First-principles data

With r2SCAN, we obtain for tetragonal Ni2RuPt [No. 123] a V/N of 12.5 A^3/atom.
Calculations on rhombohedral LiTlO [No. 166] with r²SCAN+rVV10 yield a V/N of 15.1 A^3/atom.
Calculations on monoclinic CsAsS2 [No. 15] with r²SCAN+rVV10 yield a V/N of 33.7 A^3/atom.
Calculations on monoclinic Rb2PbPuBr8 [No. 10] with r²SCAN+U yield a V/N of 41.4 A^3/atom.
With r²SCAN+rVV10, we obtain for CaLa2SnN [P4/mmm] a V/N of 25.4 A^3/atom.
Calculations on monoclinic Dy3Co2Ge4 [No. 12] with r2SCAN yield a V/N of 18.6 A^3/atom.
With r2SCAN, we obtain for orthorhombic Cu8Au4In [No. 25] a V/N of 14.7 A^3/atom.
Calculations on Mg2CrV3O11 [P-1] with r²SCAN+U yield a V/N of 12.1 A^3/atom.